First-principles data

Q: What does PBEsol give for Ga substituting for Ge in Cd2GeAs4 (Pnma) (1 in 4)?
A: The substitutional energy is -0.10 eV.

Task: estimate the HSE06 result for Bi substituting for Te (site 3 of 6) in MgHg2Te3 (P3m1) (1 in 18) (remark: doubtful: it includes the strain energy of another functional's geometry).
Answer: substitutional energy 1.82 eV

Task: estimate the r2SCAN result for P substituting for Te (site 1 of 2) in SnPtS3Te (Cm) (1 in 4) (remark: doubtful: it includes the strain energy of another functional's geometry).
Answer: substitutional energy 0.78 eV

Task: estimate the PET-MAD-S 1.6+D3(BJ) (machine-learned potential) result for tantalum substituting for zinc in LiNbO3-type zinc tin trioxide (#161) (1 in 8).
Answer: substitutional energy -0.62 eV